Simulation summary

Compound	System	Functional	Remark	Mean cation–Cl bond length for 2-coordinate Cl at the surface [Å]	Average Bader charge of 2-fold coordinated surface Cl [e]	Mean cation–O bond length for 2-coordinate O at the surface [Å]	Average Bader charge of 2-fold coordinated surface O [e]	Mean cation–O bond length for 4-coordinate O at the surface [Å]	Average Bader charge of 4-fold coordinated surface O [e]
a free-standing (100) film of 6 cation layers cut from antipolar orthorhombic (Pbca) HfO2	indexed on a 10.0 × 5.2 × 5.0 Å cell, with 1 × (O replaced by 2 Cl) on each face per 26 Å² cell	r²SCAN+rVV10	not checked against measurements	2.60	-0.63	1.91	-1.15	2.17	-1.35